Crystal & Space group & measured & Theory & Result \\
\hline
Ag$_{2}$CrF$_{6}$ & No. 2 & - & r²SCAN+U & saturation magnetisation μ_0M_s 0.19 T; spin polarization at the Fermi level 100 % \\
BaMg$_{2}$(BO$_{3}$)$_{2}$ & No. 2 & - & r2SCAN & G-modulus 23.0 GPa; elastic modulus (E) 62.1 GPa; Poisson coefficient 0.35; density 3.35 g cm⁻³; K 57.1 GPa; universal anisotropy 4.3 \\
TiNiPtGa & No. 119 & - & r2SCAN & unscreened Drude ħω_p 1.84 eV; minimum Drude plasma frequency over polarization directions 1.48 eV; lowest plasmon frequency 14.77 eV; fraction of incident sunlight absorbed by an opaque specimen 44 %; light transmittance τ$_{v}$ of a 10 nm layer 17 %; bandwidth of hyperbolic dispersion 0.00 eV \\
Cs$_{5}$BiMo$_{4}$O$_{16}$ & No. 15 & - & r²SCAN shifted to the HSE06 gap + SOC & long-wavelength refractive index 1.88; high-frequency dielectric constant 3.55; index of refraction n for 589 nm light 1.93; birefringence in the long-wavelength limit 0.014; double refraction for 589 nm light 0.016; ν$_{d}$ 28 \\
Y$_{2}$NiIr$_{3}$ & No. 166 & - & r2SCAN & R(450 nm) 58 %; R(550 nm) 57 %; R(633 nm) 63 %; R(650 nm) 65 % \\
CmHPo & No. 187 & - & r2SCAN & formation energy -1.0 eV per atom \\
FeNiRhGa & No. 216 & - & r2SCAN & m(Fe) 3.25 Bohr magnetons; m(Ni) 0.51 Bohr magnetons; m(Rh) 0.51 Bohr magnetons \\
LaMgRhSn$_{2}$ & No. 129 & - & r2SCAN & plasma frequency 4.04 eV; v$_{F}$,rms 6.07 ×10⁵ m/s; figure of merit ρ$_{0λ}$ 19.0 ×10⁻¹⁶ Ω m²; smallest principal plasma frequency 2.27 eV; ħω_p (max) 4.68 eV; ρλ product along the best axis 14.5 ×10⁻¹⁶ Ω m² \\
ScNiPt$_{2}$ & No. 123 & - & r2SCAN & C$_{abs}$/V of a small sphere in water (400–700 nm) 8.7 μm²/μm³; C$_{abs}$/V of a small sphere in water (700–1350 nm) 3.2 μm²/μm³ \\
ScZr$_{3}$Mo$_{8}$ & No. 160 & - & r2SCAN & ε$_{2}$^inter(3 eV) 22; ε$_{2}$^inter(5 eV) 15 \\
Pb$_{2}$HgO$_{2}$IBr & No. 8 & - & r²SCAN+rVV10 & distance to the convex hull 4 meV/atom; E$_{coh}$ 3.20 eV per atom; density 8.30 g cm⁻³; formation energy per atom including spin-orbit coupling -0.895 eV per atom \\
KNpF$_{6}$ & No. 163 & - & r2SCAN & NN Np–F separation 2.07 Å; NN K–F separation 2.64 Å \\
Y$_{2}$ZnPtO$_{6}$ & No. 14 & - & r2SCAN & average Bader volume per Y atom 12.1 Å3; average Bader volume per Zn atom 8.3 Å3; average Bader volume per Pt atom 12.2 Å3; average Bader volume per O atom 11.9 Å3 \\
sabinaite (Na$_{4}$Zr$_{2}$TiO$_{4}$(CO$_{3}$)$_{4}$) & - & density = 3.36 g/cm³ (sabinaite) & r2SCAN & distance to the convex hull 0.0 meV/atom; E$_{coh}$ 5.95 eV per atom; density 3.46 g cm⁻³ \\
BaRhBiAs & No. 129 & - & r²SCAN+rVV10 & volume 27 Å³ per atom \\
Na$_{3}$Np$_{2}$MoN$_{6}$ & No. 12 & - & r2SCAN & NN Mo–N separation 2.15 Å; NN Np–N separation 2.22 Å; NN Na–N separation 2.53 Å \\